Calculated properties

Ru2NiCoLa8 in P2/m by r²SCAN → abs(CQ) for Ni 14.7 MHz, highest nuclear quadrupole resonance frequency of nickel 8.22 MHz, principal EFG component Vzz at the Ru site 3.11 ×10²¹ V/m², Ru quadrupolar asymmetry parameter ηQ 0.14, abs(CQ) for Ru 34.6 MHz, highest nuclear quadrupole resonance frequency of ruthenium 10.3 MHz
Ti12Zr6O in R-3m by r²SCAN → abs(CQ) for O 0.037 MHz, highest nuclear quadrupole resonance frequency of oxygen 0.011 MHz
ZnPdHf2Ge2 in Pmc21 by r²SCAN → abs(CQ) for Zn 3.61 MHz, highest nuclear quadrupole resonance frequency of zinc 0.988 MHz
NbTiGe in P-62m by r²SCAN → abs(CQ) for Nb 29.7 MHz, highest nuclear quadrupole resonance frequency of niobium 4.59 MHz